At the HISS level, Nb6Mo4CoRu [I4/mmm] shows a net spin moment of 0.06 μB per atom.